Computed values

MACE-MPA-0 (machine-learned potential) gives In2 N5 Sc2 Y1 [I4mm, no. 107] an elastic modulus C44 of 109.3 GPa and a Hill-averaged Poisson ratio of 0.233.

MACE-MPA-0+D3(BJ) (machine-learned potential) gives Al1 Ga2 In1 O6 [R3, no. 146] an elastic modulus C44 of 78.47 GPa, a frequency of the highest optical mode at Γ in the computed cell of 662.9 cm^-1, a formation energy referenced to the R3 phases of InGa3O6 and InAl3O6 of 0.326 meV atom⁻¹, a Hill-averaged Poisson ratio of 0.307, a polycrystalline longitudinal sound velocity of 7.149 km/s and a speed of sound (shear waves, polycrystal) of 3.775 km/s.

PET-OMat-S (machine-learned potential) gives C1 Ge3 [R3m, no. 160] an elastic modulus C44 of 49.50 GPa.

PET-OMAD-S (machine-learned potential) predicts that TiMo3C2N2 [P-3m1] has an elastic modulus C44 of 202.0 GPa and a Hill-averaged Poisson ratio of 0.241.

PET-MAD-S 1.6 (machine-learned potential) predicts that IrPdGe [P4/nmm] has an elastic modulus C44 of 24.79 GPa, a Hill-averaged Poisson ratio of 0.377, a polycrystalline longitudinal sound velocity of 4.187 km/s, a speed of sound (shear waves, polycrystal) of 1.858 km/s and a Debye characteristic temperature from elastic data of 249.3 K.

MEAM (force field) gives Ni1 Pd5 [P-3m1, no. 164] an elastic modulus C44 of 45.89 GPa, a Hill-averaged Poisson ratio of 0.372, a polycrystalline longitudinal sound velocity of 4.800 km/s, a speed of sound (shear waves, polycrystal) of 2.166 km/s and a Debye characteristic temperature from elastic data of 300.2 K.

PBE+D3(BJ) predicts that Hg2 Mg1 Te4 Zn1 [I-4, no. 82] has an elastic modulus C44 of 16.75 GPa and a frequency of the highest optical mode at Γ in the computed cell of 266.5 cm^-1.

MACE-MPA-0 (machine-learned potential) gives As2 Ba3 O14 Te1 Zn3 [P321, no. 150] an elastic modulus C44 of 35.75 GPa, a frequency of the highest optical mode at Γ in the computed cell of 795.3 cm^-1, a Hill-averaged Poisson ratio of 0.322, a polycrystalline longitudinal sound velocity of 4.698 km/s, a speed of sound (shear waves, polycrystal) of 2.406 km/s and a Debye characteristic temperature from elastic data of 320.4 K.

PET-MAD-S 1.6+D3(BJ) (machine-learned potential) predicts that Br1 Cl4 Cs2 I1 Ti1 [I4mm, no. 107] has an elastic modulus C44 of 10.82 GPa, a frequency of the highest optical mode at Γ in the computed cell of 329.2 cm^-1 and a formation energy referenced to the I4mm phases of Cs2TiBrI5 and Cs2TiBrCl5 of 2.470 meV atom⁻¹.

SevenNet-l3i5+D3(BJ) (machine-learned potential) gives Ga1 In1 S3 [R3c, no. 161] an elastic modulus C44 of 6.29 GPa, a Hill-averaged Poisson ratio of 0.413, a polycrystalline longitudinal sound velocity of 4.353 km/s, a speed of sound (shear waves, polycrystal) of 1.675 km/s and a Debye characteristic temperature from elastic data of 207.3 K.

r2SCAN+rVV10 predicts that corundum-type In2S3 has an elastic modulus C44 of 23.22 GPa, a Hill-averaged Poisson ratio of 0.353, a polycrystalline longitudinal sound velocity of 5.020 km/s, a speed of sound (shear waves, polycrystal) of 2.393 km/s and a Debye characteristic temperature from elastic data of 285.7 K.

PET-OMat-S (machine-learned potential) gives Al4 Ga1 N8 Sc3 [R-3m, no. 166] an elastic modulus C44 of 127.9 GPa, a frequency of the highest optical mode at Γ in the computed cell of 681.9 cm^-1, a formation energy referenced to the R-3m phases of ScAlN2 and GaAlN2 of 9.477 meV atom⁻¹, a Hill-averaged Poisson ratio of 0.234, a polycrystalline longitudinal sound velocity of 9.611 km/s and a speed of sound (shear waves, polycrystal) of 5.666 km/s.

PET-OMat-S (machine-learned potential) gives Li3 Sb1 Se3 [R-3, no. 148] an elastic modulus C44 of 20.75 GPa, a frequency of the highest optical mode at Γ in the computed cell of 330.1 cm^-1, a Hill-averaged Poisson ratio of 0.210, a polycrystalline longitudinal sound velocity of 3.488 km/s, a speed of sound (shear waves, polycrystal) of 2.114 km/s and a Debye characteristic temperature from elastic data of 243.1 K.

PET-MAD-S 1.6 (machine-learned potential) gives Ca2 Cl1 F3 [R3m, no. 160] an elastic modulus C44 of 24.03 GPa.

MACE-MPA-0 (machine-learned potential) gives Hg1 S1 Se1 Zn1 [R3m, no. 160] an elastic modulus C44 of 16.06 GPa, a Hill-averaged Poisson ratio of 0.337, a polycrystalline longitudinal sound velocity of 3.555 km/s, a speed of sound (shear waves, polycrystal) of 1.762 km/s and a Debye characteristic temperature from elastic data of 200.5 K.

MEAM (force field) gives MnFeCo [P3m1] an elastic modulus C44 of 45.10 GPa, a Hill-averaged Poisson ratio of 0.356, a polycrystalline longitudinal sound velocity of 5.567 km/s, a speed of sound (shear waves, polycrystal) of 2.630 km/s and a Debye characteristic temperature from elastic data of 388.5 K.

MACE-MPA-0 (machine-learned potential) predicts that Al1 Ru2 Ta1 [P4/mmm, no. 123] has an elastic modulus C44 of 120.8 GPa.

MACE-MPA-0 (machine-learned potential) gives Bi1 Na1 O6 Sn1 Ti1 [R3, no. 146] an elastic modulus C44 of 66.03 GPa, a frequency of the highest optical mode at Γ in the computed cell of 696.2 cm^-1, a formation energy referenced to the R3 phases of NaBiTi2O6 and NaBiSn2O6 of 13.92 meV atom⁻¹, a Hill-averaged Poisson ratio of 0.274, a polycrystalline longitudinal sound velocity of 5.721 km/s and a speed of sound (shear waves, polycrystal) of 3.194 km/s.

PET-OMat-S (machine-learned potential) predicts that C6 Si5 Sn1 [P3m1, no. 156] has an elastic modulus C44 of 135.4 GPa.

DFT-PBEsol predicts that Al1 Ga1 N1 P1 [P3m1, no. 156] (remark: doubtful) has an elastic modulus C44 of 49.20 GPa, a Hill-averaged Poisson ratio of 0.286, a Vickers hardness (empirical model) of 8.254 GPa, a polycrystalline longitudinal sound velocity of 6.922 km/s, a speed of sound (shear waves, polycrystal) of 3.787 km/s and a Debye characteristic temperature from elastic data of 505.0 K.

MACE-MPA-0 (machine-learned potential) predicts that Cu2GaAlO4 [P-6m2] has an elastic modulus C44 of 35.00 GPa.

Measurements on TiO2 (P42/mnm) find a Poisson's ratio of 0.28 (296 K, purity 99.6%, sample density 4.01 g/cm3). Measurements on TiO2 (phase not stated) find a transverse speed of sound of 5.13 km/s (298 K). Measurements on TiO2 (rutile, P42/mnm) find a longitudinal speed of sound of 9.21 km/s and a Debye temperature of 760 K. MACE-MPA-0 (machine-learned potential) predicts that TiO2 (anatase) has an elastic modulus C44 of 53.41 GPa, a Hill-averaged Poisson ratio of 0.357, a polycrystalline longitudinal sound velocity of 8.175 km/s, a speed of sound (shear waves, polycrystal) of 3.857 km/s and a Debye characteristic temperature from elastic data of 567.5 K.

PET-MAD-S 1.6 (machine-learned potential) predicts that C2 Ge1 Si4 Sn1 [P3m1, no. 156] has an elastic modulus C44 of 49.72 GPa, a frequency of the highest optical mode at Γ in the computed cell of 758.7 cm^-1 and a formation energy referenced to the P3m1 phases of Si4Ge3Sn and Si4C3Sn of 114.4 meV atom⁻¹.

PET-MAD-S 1.6+D3(BJ) (machine-learned potential) gives Br2 Cs1 K1 [R-3m, no. 166] an elastic modulus C44 of 12.76 GPa.

PET-OMat-S (machine-learned potential) predicts that BeGeAs2 [I-42d] has an elastic modulus C44 of 58.68 GPa, a Hill-averaged Poisson ratio of 0.206, a polycrystalline longitudinal sound velocity of 5.286 km/s, a speed of sound (shear waves, polycrystal) of 3.215 km/s and a Debye characteristic temperature from elastic data of 387.5 K.

DFT-PBE predicts that Ga3 S4 Sb1 [I4/mmm, no. 139] has an elastic modulus C44 of 19.54 GPa, a Hill-averaged Poisson ratio of 0.334, a polycrystalline longitudinal sound velocity of 4.393 km/s, a speed of sound (shear waves, polycrystal) of 2.192 km/s and a Debye characteristic temperature from elastic data of 268.3 K.

GFN1-xTB (tight binding) predicts that Sn5SiGe6 [P3m1] has an elastic modulus C44 of 16.62 GPa, a Hill-averaged Poisson ratio of 0.399 and a Vickers hardness (empirical model) of 2.061 GPa.

PET-OMat-S (machine-learned potential) predicts that C1 N2 Nb1 Ti2 [P-3m1, no. 164] has an elastic modulus C44 of 167.3 GPa.

SevenNet-l3i5 (machine-learned potential) predicts that Ga1 In1 O6 Sc2 [R3, no. 146] has an elastic modulus C44 of 67.53 GPa, a Hill-averaged Poisson ratio of 0.325, a polycrystalline longitudinal sound velocity of 7.103 km/s, a speed of sound (shear waves, polycrystal) of 3.616 km/s and a Debye characteristic temperature from elastic data of 529.8 K.

DFT (LDA) predicts that BPS4 [I-4] has an elastic modulus C44 of 55.13 GPa, a frequency of the highest optical mode at Γ in the computed cell of 686.1 cm^-1, a Hill-averaged Poisson ratio of 0.223, a polycrystalline longitudinal sound velocity of 5.754 km/s, a speed of sound (shear waves, polycrystal) of 3.437 km/s and a Debye characteristic temperature from elastic data of 433.9 K.

PET-OMAD-S (machine-learned potential) gives Al1 As2 Ga2 P1 [P3m1, no. 156] an elastic modulus C44 of 33.62 GPa.

PET-OMat-S (machine-learned potential) predicts that Al2 Ga3 In1 Sb6 [P3m1, no. 156] has an elastic modulus C44 of 21.07 GPa, a Hill-averaged Poisson ratio of 0.258 and a Vickers hardness (empirical model) of 3.691 GPa.